Simulation summary

DFT (PBEsol) run on Mg₅ZnO₆(100) surface (space group No. 12), film 12.7 angstroms in thickness finished: calculated energy band gap = 3.17 eV
DFT (PBEsol) run on TaVO₅(010) surface (space group No. 11), film 9.3 angstroms in thickness finished: calculated energy band gap = 1.09 eV
DFT (PBE) run on HfSiO₄ (space group No. 65) finished: calculated energy band gap = 1.89 eV; vs observed: HfSiO4 (amorphous): band gap = 6.0 eV
HSE06@PBE run on gamma-LiAlO₂(001) surface, film 9.4 angstroms in thickness finished: calculated energy band gap = 5.45 eV
HSE06 hybrid DFT run on wurtzite AlAs (space group P63mc), (11-20) surface, 6.1 Å film finished: calculated energy band gap = 1.66 eV; vs observed: bulk AlAs (F-43m): band gap = 2.17 eV (300 K, indirect)
DFT (PBEsol) run on CdZnSn₂O₆ (space group No. 146) finished: calculated energy band gap = 1.00 eV
PBE0@PBE run on CdCl₂ (space group No. 115), freestanding sheet, thickness of 5 layers (remark: doubtful: the cell may not be fully relaxed) finished: calculated energy band gap = 5.21 eV; vs observed: bulk CdCl2 (phase not stated): band gap = 6.7 eV (35 K, approximate, onset of interband transition above exciton peak, reflectance)
DFT (PBEsol) run on defect stannite ZnGa₂S₄(101) surface, film 18.6 angstroms in thickness finished: calculated energy band gap = 1.86 eV
HSE06+D3(BJ) run on In₂SSe (space group No. 8) finished: calculated energy band gap = 1.31 eV
WC run on CrPtTe₂(112̄0) surface (space group No. 164), film 8.3 angstroms in thickness finished: calculated energy band gap = 0.00 eV
HSE06@PBE run on AgGaTe₂(110) surface (space group No. 122), film 4.4 angstroms in thickness finished: calculated energy band gap = 2.56 eV; vs observed: bulk AgGaTe2 (chalcopyrite, I-42d): band gap = 1.32 eV (300 K)
PBE0@PBE run on rock-salt TlI(110) surface, film 10.1 angstroms in thickness finished: calculated energy band gap = 4.04 eV; vs observed: bulk TlI (Cmcm): band gap = 2.79 eV